Simulation summary

Ga2O3 (gallia) [C2/m, No. 12], beta gallium oxide type, a longest, b shortest, beta = 104 deg, stretched along [101] with all other strains free to relax by RPBE (remark: not checked against measurements) → engineering tensile strain at the peak stress 8.3 %